Computed values

Formula	Symmetry	System	Method	Remark	Theoretical tensile strength, taken at the first true-stress peak [GPa]	Ideal strength to Young's modulus ratio
hafnium carbide	Fm-3m	stretched along [100], otherwise unconstrained	r²SCAN	this method missed its lab check; in r2SCAN an instability sets in before the peak	34.2	0.069